Calculated properties

Crystal; Space group; Case; Method; Remark; Energy of the lowest plasmon for the best-conducting or the mean polarisation [eV]
ThMg₃C; Cmcm; wavelength: 532, thickness: 10; PBEsol, for the best-conducting or the mean polarisation; -; 13.51
Sc₂HfSe₃S; Amm2; -; r2SCAN+rVV10, for the best-conducting or the mean polarisation; above a zero of ε1 at 1.74 eV that is too damped to count; 19.60
LuRe₂Si₂; I4/mmm; -; r2SCAN, for the best-conducting or the mean polarisation; above a zero of ε1 at 1.47 eV that is too damped to count; 21.02
MgHgPb; F-43m; -; r2SCAN, for the best-conducting or the mean polarisation; above a zero of ε1 at 0.96 eV that is too damped to count; 9.56
Sr₂AgAu; Amm2; wavelength: 633, thickness: 10; r2SCAN, for the best-conducting or the mean polarisation; -; 7.48
Ba2Sb; I4/mmm; -; r2SCAN, for the best-conducting or the mean polarisation; above a zero of ε1 at 0.69 eV that is too damped to count; 8.90
cubic SrVO3; Pm-3m; -; r2SCAN, for the best-conducting or the mean polarisation; -; 1.36
Heusler MgPd₂Sb; -; -; r2SCAN, for the best-conducting or the mean polarisation; -; 15.87
LaCu₄PO; Cmcm; wavelength: 633, thickness: 10; r2SCAN+rVV10, for the best-conducting or the mean polarisation; above a zero of ε1 at 1.27 eV that is too damped to count; 13.91
Rb₂Au₃; Immm; -; r2SCAN+rVV10, for the best-conducting or the mean polarisation; -; 6.62
SrSb; P6₃/mmc; -; r2SCAN, for the best-conducting or the mean polarisation; above a zero of ε1 at 3.30 eV that is too damped to count; 11.57
NaMo₂S₄; C2/m; wavelength: 633, thickness: 10; PBEsol, for the best-conducting or the mean polarisation; above a zero of ε1 at 1.10 eV that is too damped to count; 20.58